First-principles data

WIr (space group P4/mmm)
functional: r²SCAN
DOS near E$_F$ (about ±0.2 eV): 0.396 states/eV per atom
average band velocity magnitude at E$_F$: 8.431 10⁵ m/s
direction-averaged ω$_p$: 7.372 eV
free-carrier plasma energy in the ab plane: 7.648 eV
unscreened plasma frequency along c: 6.788 eV
orientation-averaged ρλ product: 8.280 10⁻¹⁶ Ω m²

Hf2TaWC4 (space group Cmmm)
functional: WC
DOS near E$_F$ (about ±0.2 eV): 0.301 states/eV per atom

orthorhombic WRu$_2$Cu (space group Cmcm)
functional: r²SCAN
DOS near E$_F$ (about ±0.2 eV): 0.702 states/eV per atom

cubic Sc$_6$In$_2$O (space group Fm$\bar{3}$m)
functional: r²SCAN
DOS near E$_F$ (about ±0.2 eV): 1.115 states/eV per atom
Voigt–Reuss–Hill shear modulus: 42.83 GPa
aggregate Young's modulus Y (VRH): 109.3 GPa
elastic constant C$_{11}$: 118.0 GPa
elastic constant C$_{12}$: 62.86 GPa
elastic constant C$_{44}$: 57.55 GPa

rhombohedral YC$_6$ (space group R$\bar{3}$m)
functional: HSEsol
DOS near E$_F$ (about ±0.2 eV): 0.177 states/eV per atom

Ti2NbMg (space group P4/mmm)
functional: SOGGA11
DOS near E$_F$ (about ±0.2 eV): 1.348 states/eV per atom
average band velocity magnitude at E$_F$: 2.410 10⁵ m/s

tetragonal CaCu$_2$AlS$_4$ (space group I$\bar{4}$2m)
functional: GGA-PBEsol
remark: doubtful: the average over energy may be far from the value at the Fermi level itself, and can even change the other way
DOS near E$_F$ (about ±0.2 eV): 0.352 states/eV per atom

AuAlF6 (space group R-3)
functional: PBEsol+D3(BJ)
remark: doubtful: a missing or small moment may come from starting with too little spin, or none
DOS near E$_F$ (about ±0.2 eV): 1.274 states/eV per atom

tetragonal ScZrZnCd (space group I4/mmm), using the YZrZnCd cell parameters
functional: r²SCAN
DOS near E$_F$ (about ±0.2 eV): 1.004 states/eV per atom

tetragonal LaSi$_2$Al$_2$ (space group I4/mmm)
functional: PBEsol+SOC
DOS near E$_F$ (about ±0.2 eV): 0.523 states/eV per atom

orthorhombic Cu$_2$HgGeSe$_2$Te$_2$ (space group Fmm2), biaxially strained by +0.8% in the (010) plane
functional: r²SCAN+SOC
DOS near E$_F$ (about ±0.2 eV): 0.065 states/eV per atom

tetragonal Mg$_2$Pt (space group I4/mcm), using the Mg$_2$Ni cell parameters
functional: LDA
DOS near E$_F$ (about ±0.2 eV): 0.243 states/eV per atom

Ga4PBiSb2 (space group R3m)
functional: GGA-PBEsol
DOS near E$_F$ (about ±0.2 eV): 0.082 states/eV per atom

SrZn2Al2 (space group I4/mmm), on the lattice of LaZn2Al2
functional: r²SCAN+rVV10
DOS near E$_F$ (about ±0.2 eV): 0.328 states/eV per atom

tetragonal LaNiAs (space group I4$_1$md)
functional: GGA-PBEsol
DOS near E$_F$ (about ±0.2 eV): 0.552 states/eV per atom

orthorhombic Mn$_2$InGa$_2$ (space group Cmmm)
functional: HISS
remark: not the ground state; doubtful: it relaxed to a cell whose proportions differ from the given one's by over 8%
DOS near E$_F$ (about ±0.2 eV): 0.318 states/eV per atom
spin polarization near E$_F$: -14.06 %
maximum atom-resolved spin moment: 4.482 μ_B

tetragonal TiPtPd (space group P4/nmm)
functional: GGA-PBEsol
DOS near E$_F$ (about ±0.2 eV): 0.610 states/eV per atom

orthorhombic Y$_2$Cu$_2$In (space group Immm), using the Y$_2$Ir$_2$In cell parameters
functional: HISS
DOS near E$_F$ (about ±0.2 eV): 0.536 states/eV per atom

orthorhombic ZnGa$_3$Y$_4$ (space group Imm2)
functional: GGA-PBEsol
DOS near E$_F$ (about ±0.2 eV): 0.775 states/eV per atom

hexagonal ScZr$_2$Ga$_6$ (space group P6/mmm)
functional: optB88-vdW
DOS near E$_F$ (about ±0.2 eV): 0.364 states/eV per atom

trigonal Sc$_2$B (space group P$\bar{3}$m1), using the Sc$_2$C cell parameters
functional: rVV10
DOS near E$_F$ (about ±0.2 eV): 1.490 states/eV per atom
average band velocity magnitude at E$_F$: 2.093 10⁵ m/s

orthorhombic BaAu$_2$InS$_4$ (space group I222)
functional: HSE
DOS near E$_F$ (about ±0.2 eV): 0.268 states/eV per atom

S2 Te2 V1 W1 (space group P3m1, #156)
functional: vdW-DF2
DOS near E$_F$ (about ±0.2 eV): 0.440 states/eV per atom
spin polarization near E$_F$: -47.60 %
maximum atom-resolved spin moment: 0.838 μ_B

orthorhombic TiTa$_2$C$_2$ (space group Immm), using the HfTa$_2$C$_2$ cell parameters
functional: r²SCAN
DOS near E$_F$ (about ±0.2 eV): 0.360 states/eV per atom